First-principles data

ScVO3 (space group Pnma)
functional: DFT-r2SCAN
formation energy from the elements: -3.21 eV atom⁻¹

La4MgMo2O12 (space group P-1)
functional: r²SCAN+U
formation energy from the elements: -3.12 eV atom⁻¹

Cu6Sn (space group C2/m)
functional: DFT-r2SCAN
formation energy from the elements: 0.02 eV atom⁻¹

V4Pd5Cu (space group P4/m)
functional: DFT-PBEsol
formation energy from the elements: -0.19 eV atom⁻¹